{"compound": "I–Pt pair (neutral atoms, isolated)", "system": "lowest-lying electronic state obtained", "method": "scalar-relativistic r2SCAN", "highest occupied orbital eigenvalue εH at 0.9 Å [eV]": -1.71, "highest occupied orbital eigenvalue εH at 1 Å [eV]": -2.60, "highest occupied orbital eigenvalue εH at 1.1 Å [eV]": -4.86, "highest occupied orbital eigenvalue εH at 1.2 Å [eV]": -6.00, "highest occupied orbital eigenvalue εH at 1.3 Å [eV]": -5.50, "highest occupied orbital eigenvalue εH at 1.4 Å [eV]": -5.26}
{"compound": "H–Hf pair (neutral atoms, isolated)", "system": "lowest-lying electronic state obtained", "method": "scalar-relativistic r2SCAN", "highest occupied orbital eigenvalue εH at 0.7 Å [eV]": -3.82, "highest occupied orbital eigenvalue εH at 0.8 Å [eV]": -3.66, "highest occupied orbital eigenvalue εH at 0.9 Å [eV]": -3.53, "highest occupied orbital eigenvalue εH at 1 Å [eV]": -3.43, "highest occupied orbital eigenvalue εH at 1.1 Å [eV]": -3.37, "highest occupied orbital eigenvalue εH at 1.2 Å [eV]": -3.35}
{"compound": "Lu–W pair (neutral atoms, isolated)", "system": "lowest-lying electronic state obtained", "method": "scalar-relativistic r2SCAN", "highest occupied orbital eigenvalue εH at 0.9 Å [eV]": -4.54, "highest occupied orbital eigenvalue εH at 1 Å [eV]": -4.07, "highest occupied orbital eigenvalue εH at 1.1 Å [eV]": -3.82, "highest occupied orbital eigenvalue εH at 1.2 Å [eV]": -3.74, "highest occupied orbital eigenvalue εH at 1.3 Å [eV]": -3.79, "highest occupied orbital eigenvalue εH at 1.4 Å [eV]": -3.59}
{"compound": "an isolated pair of neutral Pd and Cs atoms", "system": "lowest electronic state found", "method": "scalar-relativistic r2SCAN", "highest occupied orbital eigenvalue εH at 0.8 Å [eV]": -2.67, "highest occupied orbital eigenvalue εH at 0.9 Å [eV]": -2.27, "highest occupied orbital eigenvalue εH at 1 Å [eV]": -2.50, "highest occupied orbital eigenvalue εH at 1.1 Å [eV]": -2.69, "highest occupied orbital eigenvalue εH at 1.2 Å [eV]": -2.84, "highest occupied orbital eigenvalue εH at 1.3 Å [eV]": -2.92}
{"compound": "Fe–Rh pair (neutral atoms, isolated)", "system": "lowest-lying electronic state obtained", "method": "scalar-relativistic r2SCAN", "highest occupied orbital eigenvalue εH at 0.6 Å [eV]": -3.67, "highest occupied orbital eigenvalue εH at 0.7 Å [eV]": -4.31, "highest occupied orbital eigenvalue εH at 0.8 Å [eV]": -4.41, "highest occupied orbital eigenvalue εH at 0.9 Å [eV]": -4.47, "highest occupied orbital eigenvalue εH at 1 Å [eV]": -3.55, "highest occupied orbital eigenvalue εH at 1.1 Å [eV]": -3.69}
{"compound": "F–Ni pair (neutral atoms, isolated)", "system": "lowest-lying electronic state obtained", "method": "scalar-relativistic r2SCAN", "highest occupied orbital eigenvalue εH at 0.9 Å [eV]": -5.28, "highest occupied orbital eigenvalue εH at 1 Å [eV]": -5.24, "highest occupied orbital eigenvalue εH at 1.1 Å [eV]": -5.19, "highest occupied orbital eigenvalue εH at 1.2 Å [eV]": -5.19, "highest occupied orbital eigenvalue εH at 1.3 Å [eV]": -5.22, "highest occupied orbital eigenvalue εH at 1.4 Å [eV]": -5.20}
{"compound": "Sb–Pt pair (neutral atoms, isolated)", "system": "lowest-lying electronic state obtained", "method": "scalar-relativistic r2SCAN", "highest occupied orbital eigenvalue εH at 0.9 Å [eV]": -5.26, "highest occupied orbital eigenvalue εH at 1 Å [eV]": -5.61, "highest occupied orbital eigenvalue εH at 1.1 Å [eV]": -5.21, "highest occupied orbital eigenvalue εH at 1.2 Å [eV]": -4.47, "highest occupied orbital eigenvalue εH at 1.3 Å [eV]": -5.21, "highest occupied orbital eigenvalue εH at 1.4 Å [eV]": -4.71}
{"compound": "an isolated pair of neutral O and Cu atoms", "system": "lowest electronic state found", "method": "scalar-relativistic r2SCAN", "highest occupied orbital eigenvalue εH at 1.5 Å [eV]": -5.73}
{"compound": "an isolated pair of neutral He and Ga atoms", "system": "lowest electronic state found", "method": "scalar-relativistic r2SCAN", "highest occupied orbital eigenvalue εH at 0.07 Å [eV]": -6.09, "highest occupied orbital eigenvalue εH at 0.1 Å [eV]": -6.04, "highest occupied orbital eigenvalue εH at 0.125 Å [eV]": -6.00, "highest occupied orbital eigenvalue εH at 0.15 Å [eV]": -5.94, "highest occupied orbital eigenvalue εH at 0.2 Å [eV]": -5.83, "highest occupied orbital eigenvalue εH at 0.25 Å [eV]": -5.77}
{"compound": "Ne–Rh pair (neutral atoms, isolated)", "system": "lowest-lying electronic state obtained", "method": "scalar-relativistic r2SCAN", "highest occupied orbital eigenvalue εH at 1.8 Å [eV]": -3.95, "highest occupied orbital eigenvalue εH at 2 Å [eV]": -4.25, "highest occupied orbital eigenvalue εH at 2.2 Å [eV]": -4.47, "highest occupied orbital eigenvalue εH at 2.4 Å [eV]": -4.62, "highest occupied orbital eigenvalue εH at 2.6 Å [eV]": -4.73, "highest occupied orbital eigenvalue εH at 2.8 Å [eV]": -4.80}
{"compound": "Cl–Bi pair (neutral atoms, isolated)", "system": "lowest-lying electronic state obtained", "method": "scalar-relativistic r2SCAN", "highest occupied orbital eigenvalue εH at 0.3 Å [eV]": -4.08, "highest occupied orbital eigenvalue εH at 0.35 Å [eV]": -3.59, "highest occupied orbital eigenvalue εH at 0.4 Å [eV]": -3.33, "highest occupied orbital eigenvalue εH at 0.45 Å [eV]": -2.08, "highest occupied orbital eigenvalue εH at 0.5 Å [eV]": -2.94, "highest occupied orbital eigenvalue εH at 0.6 Å [eV]": -3.12}
{"compound": "Ti–Nb pair (neutral atoms, isolated)", "system": "lowest-lying electronic state obtained", "method": "scalar-relativistic r2SCAN", "highest occupied orbital eigenvalue εH at 1.2 Å [eV]": -3.61, "highest occupied orbital eigenvalue εH at 1.3 Å [eV]": -2.92, "highest occupied orbital eigenvalue εH at 1.4 Å [eV]": -2.48, "highest occupied orbital eigenvalue εH at 1.5 Å [eV]": -2.24, "highest occupied orbital eigenvalue εH at 1.6 Å [eV]": -3.21, "highest occupied orbital eigenvalue εH at 1.8 Å [eV]": -3.65}